Crystal & Space group & System & Functional & Remark & Result \\
\hline
GaAl$_{4}$PAs$_{4}$ & Imm2, orthorhombic & - & DFT (r2SCAN) & - & hole eff. mass (directional harmonic avg.) 0.262 m_0 \\
PdPtNi$_{2}$Ge$_{2}$ & P4mm, tetragonal & - & DFT (r2SCAN) & - & unit cell dimension a 3.625 Å; c-axis lattice parameter 6.176 Å \\
Nb$_{3}$Te$_{2}$ & I4/mmm, tetragonal & neutral Nb vacancy defect (9-fold site), 25-atom host supercell, Te-rich regime & rev-vdW-DF2 & - & defect formation energy 1.47 eV \\
Cd3 S1 Se1 Te1 & Cc, monoclinic & - & Stillinger-Weber (force field) & - & mean atomic volume 28.6 Å3/atom \\
YCo$_{2}$Ge$_{2}$ & I4/mmm, tetragonal & - & PET-OMat-S (machine-learned potential) & - & formation energy per atom -0.61 eV/atom \\
Hg$_{2}$SiS$_{4}$(100) slab & I-42m, tetragonal & 8.7 Å thick film & HSEsol & - & theoretical direct gap E$_{g}$,dir 3.057 eV \\
TaNbWMo & Cmm2 & neutral Nb-on-Mo antisite, 36-atom cell & DFT (r2SCAN) & - & average outward breathing displacement of the defect's nearest neighbours 0.027 Å; largest atomic shift in the host crystal 0.031 Å \\
BaSr$_{2}$Te$_{2}$S & C2/c, monoclinic & - & DFT (LDA) & doubtful & conduction-band effective mass 0.39 m_0 \\
SrTl$_{2}$O$_{2}$ & R-3m, rhombohedral & 2D form, 2-layer slab & HSE06+D3 & - & theoretical direct gap E$_{g}$,dir 2.776 eV \\
ordered Sn$_{1.5}$Si$_{5.5}$C & P3m1, trigonal & Ge dopant on a Sn site (site 1 of 3), site fraction 1/9 & PET-OMat-S (machine-learned potential) & - & energy of substitution -0.86 eV \\
Rb$_{4}$AuBr$_{3}$ & Cmmm, orthorhombic & neutral Au vacancy defect, supercell size: 32 atoms & r2SCAN+rVV10 & - & net μ$_{spin}$ per cell 1 Bohr magnetons; maximum spin magnetic moment on a single atom 0.022 Bohr magnetons \\
D022 vanadium trialuminide & - & Mn dopant on an Al site (site 1 of 2), 6.67% Mn doping & PBEsol+DMFT & - & highest long-lived on-site d-electron moment in the paramagnetic (PM) phase 3.309 Bohr magnetons; max. instantaneous d moment 3.495 Bohr magnetons \\
Co$_{3}$RuAg$_{6}$Cu$_{6}$ & Pm, monoclinic & - & MACE-MPA-0 (machine-learned potential) & - & bulk modulus B 119 GPa \\
NiV$_{2}$Se$_{4}$(010) slab & C2/m, monoclinic & 6.7 Å thick film & SG4 & doubtful: it includes the strain energy of another functional's geometry & E$_{surf}$ 0.72 J/m2 \\
Hf$_{4}$FePt(101) slab & P4/mcc, tetragonal & 4.2 Å thick film & vdW-DF3-opt2 & - & electronic density of states near the Fermi level (within about 0.2 eV) 1.245 states/eV per atom \\
BaFeTeO$_{6}$(11-20) slab & P312, trigonal & 5.1 Å thick film & HLE16 & - & net magnetic moment μ 0.44 μ_B/atom \\
LuH$_{2}$Br & R-3m, rhombohedral & 2D form, 2-layer slab & PET-OMAD-S+D3(BJ) (machine-learned potential) & - & cleaving energy 0.49 J/m2 \\
Hf$_{4}$S$_{5}$SeTe$_{2}$ & Pm, monoclinic & 2D form, 2-layer slab & HSE06+D3 & - & average nearest-neighbor distance ⟨d$_{NN}$⟩ 2.589 Å; geometric thickness (center to center of the outermost atoms) 9.984 Å; mean interlayer distance 6.497 Å \\
Co3AgCu3 & R3m & (11-20) surface, 3.8 Å film & DFT-PBEsol & - & net magnetic moment μ 0.79 μ_B/atom \\
TiAlN$_{2}$ & R-3m, rhombohedral & - & PBEsol+DMFT & - & highest long-lived on-site d-electron moment in the paramagnetic (PM) phase 0.139 Bohr magnetons; max. instantaneous d moment 1.437 Bohr magnetons; quasiparticle mass enhancement factor m*/m$_{b}$ 1.246 \\
TaAuAg & P4/nmm & - & PET-MAD-S 1.6 (machine-learned potential) & - & mean atomic volume 17.7 Å3/atom \\
ordered PbS$_{0.8}$Se$_{0.2}$(100) slab & I4/m, tetragonal & 9.4 Å thick film & AM05 & - & theoretical direct gap E$_{g}$,dir 1.124 eV \\
Mg$_{5}$CuZn$_{4}$ & P4/mmm, tetragonal & neutral Zn vacancy defect (8-fold site), supercell size: 40 atoms & DFT-PBEsol & - & electronic density of states near the Fermi level (within about 0.4 eV) 0.311 states/eV per atom \\
ordered AlAs$_{0.8}$Sb$_{0.2}$ & Imm2, orthorhombic & neutral Sb-on-Al antisite defect (next to 4 As), supercell size: 30 atoms & DD-r2SCANH & doubtful & theoretical max. energy gap near E$_{F}$ 0.719 eV \\